DFT results

When a (010)-oriented AgAu<sub>2</sub> surface in #71 (6.1 Å slab) is calculated with MACE-MPA-0 (machine-learned potential), the surface energy σ is 0.83 J m-2. We ran DFT-PBEsol on a (100)-oriented Cu<sub>2</sub>RhZr<sub>3</sub> surface in #65 (6.8 Å slab) and found that its surface energy σ is 1.83 J m-2. When the (110) surface of zinc-blende AlAs in F-43m (16.2 Å film) is calculated with DFT-PBE, the surface energy σ is 0.71 J m-2. When a (110)-oriented chalcopyrite cadmium germanium arsenide surface (4.2 Å slab) is calculated with DFT-PBE (remark: doubtful: it includes the strain energy of another functional's geometry), the surface energy σ is 0.37 J m-2. When a (11-20)-oriented PbSe<sub>2</sub>Ta surface in #187 (10.2 Å slab) is calculated with AM05 (remark: doubtful: it includes the strain energy of another functional's geometry), the surface energy σ is 0.92 J m-2. We ran WC on a (001)-oriented Bi<sub>2</sub>GaIn surface in #115 (19.2 Å slab) (remark: doubtful: it includes the strain energy of another functional's geometry) and found that its surface energy σ is 0.33 J m-2. We ran DFT-PBEsol on a (001)-oriented Al<sub>4</sub>Cu surface in #87 (3.9 Å slab) and found that its surface energy σ is 1.11 J m-2. When a (100)-oriented N<sub>5</sub>Ti<sub>3</sub>Zr<sub>2</sub> surface in #12 (9.0 Å slab) is calculated with DFT-PBE, the surface energy σ is 2.56 J m-2. We ran rigid-ion Morse (force field) on a (001)-oriented tetragonal rutile tin dioxide surface (8.0 Å slab) and found that its surface energy σ is 2.57 J m-2. We ran DFT-PBE on the (010) face of SbPO<sub>4</sub> (antimony phosphate) in #11 (18.2 Å slab) (remark: doubtful: it includes the strain energy of another functional's geometry) and found that its surface energy σ is 0.13 J m-2. When the (010) surface of orthorhombic NiGe in Pnma (6.9 Å film) is calculated with DFT (LDA) (remark: doubtful: it includes the strain energy of another functional's geometry), the surface energy σ is 1.82 J m-2. As measured, ZnSe (F-43m) has a surface energy of 0.6 J/m² ((110) face, fracture energy, fracture experiments). When a (10-10)-oriented hexagonal zinc selenide surface (13.8 Å slab) is calculated with DFT-r2SCAN, the surface energy σ is 0.38 J m-2. In experiments on Sn (I41/amd), the mean surface energy is 0.685 J/m² (at the melting point). When a (100)-oriented β-tin surface (8.7 Å slab) is calculated with DFT (LDA) (remark: doubtful: it includes the strain energy of another functional's geometry), the surface energy σ is 0.58 J m-2. We ran PET-OMAD-S (machine-learned potential) on the (110) face of galena (lead sulfide) (10.4 Å slab) and found that its surface energy σ is 0.55 J m-2. When the (100) surface of rutile GeO2 in P42/mnm (11.2 Å film) is calculated with WC (remark: doubtful: it includes the strain energy of another functional's geometry), the surface energy σ is 1.02 J m-2. We ran SevenNet-l3i5 (machine-learned potential) on a (110)-oriented half-Heusler NiSiTi surface (7.8 Å slab) and found that its surface energy σ is 1.90 J m-2. We ran MACE-MPA-0 (machine-learned potential) on the (111) surface of antifluorite Mg2Ge in Fm-3m (14.7 Å film) and found that its surface energy σ is 0.66 J m-2. Measurements on Si3N4 (phase not stated) find a mean surface energy of 1.8 J/m² (powder, clean, not oxidised). We ran revPBE on a (0001)-oriented β-silicon nitride surface (4.4 Å slab) (remark: doubtful: it includes the strain energy of another functional's geometry) and found that its surface energy σ is 2.61 J m-2. We ran WC on the (0001) surface of hcp Y in P63/mmc (11.1 Å film) (remark: doubtful: it includes the strain energy of another functional's geometry) and found that its surface energy σ is 1.10 J m-2. We ran MEAM (force field) on a (110)-oriented B20 AlPt surface (6.9 Å slab) and found that its surface energy σ is 1.62 J m-2. When a (11-20)-oriented CGe<sub>2</sub>Si surface in #160 (3.5 Å slab) is calculated with DFT (LDA), the surface energy σ is 0.78 J m-2. When a (110)-oriented BiHfPd surface in #107 (14.3 Å slab) is calculated with WC (remark: doubtful: it includes the strain energy of another functional's geometry), the surface energy σ is 1.18 J m-2. We ran DFT-PBE on the (110) surface of zinc-blende InSb in F-43m (11.7 Å film) and found that its surface energy σ is 0.37 J m-2. We ran DFT-PBE on a (11-20)-oriented In<sub>2</sub>NSb surface in #160 (7.8 Å slab) (remark: doubtful: it includes the strain energy of another functional's geometry) and found that its surface energy σ is 0.09 J m-2.